Calculated properties

formula & symmetry & system & method & result \\
\hline
CsLiON$_{3}$H & Pnma & - & a learned potential, harmonic, on a structure that the potential relaxed and DFT didn't & MLIP-predicted lowest ω$_{opt}$(Γ) (< 0 if imaginary) -25 1/cm; ω$_{max}$(Γ) (MLIP, no LO-TO splitting) 3840 1/cm; lowest phonon frequency at cell-doubling wavevectors from a machine-learning potential (negative if imaginary) -22 1/cm; frequency of the most unstable phonon mode with a machine-learned interatomic potential (negative, or 0 if all modes are stable) -25 1/cm; maximum phonon frequency (machine-learning potential) 3840 1/cm \\
Ta₂CoNiH₄ & Amm2 & element: H & a learned potential, harmonic, on a structure that the potential relaxed and DFT didn't & MLIP-predicted lowest ω$_{opt}$(Γ) (< 0 if imaginary) 100 1/cm; ω$_{max}$(Γ) (MLIP, no LO-TO splitting) 1454 1/cm; lowest phonon frequency at cell-doubling wavevectors from a machine-learning potential (negative if imaginary) 45 1/cm; frequency of the most unstable phonon mode with a machine-learned interatomic potential (negative, or 0 if all modes are stable) 0 1/cm; maximum phonon frequency (machine-learning potential) 1468 1/cm; MLIP-predicted mean phonon wavenumber 740 1/cm \\
ZrV$_{2}$H$_{3}$ & R-3m & element: H & a learned potential, harmonic, on a structure that the potential relaxed and DFT didn't & MLIP-predicted lowest ω$_{opt}$(Γ) (< 0 if imaginary) 161 1/cm; ω$_{max}$(Γ) (MLIP, no LO-TO splitting) 1540 1/cm; lowest phonon frequency at cell-doubling wavevectors from a machine-learning potential (negative if imaginary) 106 1/cm; frequency of the most unstable phonon mode with a machine-learned interatomic potential (negative, or 0 if all modes are stable) 0 1/cm; maximum phonon frequency (machine-learning potential) 1544 1/cm; MLIP-predicted mean phonon wavenumber 747 1/cm \\
SrHgSeS & Cm & element: Sr & PET-MAD, harmonic (on a structure that the potential relaxed and DFT didn't) & MLIP-predicted lowest ω$_{opt}$(Γ) (< 0 if imaginary) 56 1/cm; ω$_{max}$(Γ) (MLIP, no LO-TO splitting) 354 1/cm; lowest phonon frequency at cell-doubling wavevectors from a machine-learning potential (negative if imaginary) 17 1/cm; frequency of the most unstable phonon mode with a machine-learned interatomic potential (negative, or 0 if all modes are stable) 0 1/cm; maximum phonon frequency (machine-learning potential) 383 1/cm; MLIP-predicted mean phonon wavenumber 132 1/cm \\